First-principles data

When low-density amorphous InGaZnO$_4$ (5.24 g/cm³) with one O atom replaced by Cl (mean over sites) is calculated with DD-PBE0 + transition-state theory with r2SCAN prefactors (remark: a learned potential made the glass; not checked against measurements; only 4 of 8 sites gave a value; a lower hop is often missed; one hop doesn't show how mobile it is), the log10 of the lowest-barrier hop rate per second, charge +1, Cl moving to another site, at 100 °C is -7.6, the log10 of the lowest-barrier hop rate per second, charge +1, Cl moving to another site, at 250 °C is -1.7 and the log10 of the lowest-barrier hop rate per second, charge +1, Cl moving to another site, at 400 °C is 1.6.